Simulation summary

Ag3PSe4 (No. 31), tin on the silver site (Sn_{Ag}) (site 1 of 2), sublattice concentration 1/12 | DFT-r2SCAN | substitution energy E_sub 0.47 eV
Hf3Zr3GaBi2 (No. 189) | DFT-HSE06 | near-Fermi-level density of states (DOS, window half-width ≈ 0.4 eV) 0.306 states/eV per atom | VRH shear modulus G 63.43 GPa | Young's modulus (Voigt–Reuss–Hill average) 160.5 GPa | second-order elastic constant C11 209.3 GPa | second-order elastic constant C12 81.02 GPa | second-order elastic constant C13 74.06 GPa